Calculated properties

NiMgSb (Pnma, #62) | r²SCAN | net magnetic moment μ 0.0 μB/atom
Nb$_{3}$RbS$_{6}$ (P$\bar{3}$m1, #164) | r²SCAN (remark: the magnetic order is undecided) | net magnetic moment μ 0.0 μB/atom
Ga$_{2}$ErCa$_{3}$ (Pmc2$_{1}$, #26) | r²SCAN (remark: 4f moments left out) | net magnetic moment μ 0.0 μB/atom
BeZrSi (P$\bar{6}$m2, #187) | r²SCAN+rVV10 | net magnetic moment μ 0.0 μB/atom
double perovskite NbScBa$_{2}$O$_{6}$ | r²SCAN+rVV10 | net magnetic moment μ 0.0 μB/atom
MgBaPF (P4/nmm, #129) | r²SCAN | net magnetic moment μ 0.0 μB/atom
Pd9In2Sn (P4/mmm) | r²SCAN | net magnetic moment μ 0.0 μB/atom
Zr$_{2}$CS MAX phase (P6$_{3}$/mmc, #194) | r²SCAN+rVV10 | net magnetic moment μ 0.0 μB/atom